r²SCAN gives SrAcGa3 intermetallic (space group No. 63) a real dielectric function ε1(633 nm) of 4.4 and an imaginary part of the relative permittivity at 633 nm of 18. r²SCAN gives Er2Re3Si5 (space group P4/mnc) an erbium 5d density of states at the Fermi energy per eV per erbium atom of 0.35, a rhenium 5d density of states at the Fermi energy per eV per rhenium atom of 0.64 and a silicon 3p density of states at the Fermi energy per eV per silicon atom of 0.13. r²SCAN predicts that V2MoRh intermetallic (space group No. 123) has a plasma frequency ωp of 4.69 eV, a r.m.s. Fermi speed of 3.42 ×10⁵ m/s, a ρλ of 9.01 ×10⁻¹⁶ Ω m², a minimum unscreened plasma frequency of 4.65 eV, a maximum Drude plasma frequency of 4.75 eV and a ρλ along the most favorable axis of 8.41 ×10⁻¹⁶ Ω m². r2SCAN+rVV10 predicts that BaGa2Te4 (barium gallium telluride) (space group No. 125) has a mean atoms-in-molecules (AIM) charge on Ba of 1.44 e, a mean atoms-in-molecules (AIM) charge on Ga of 0.71 e and a mean atoms-in-molecules (AIM) charge on Te of -0.72 e.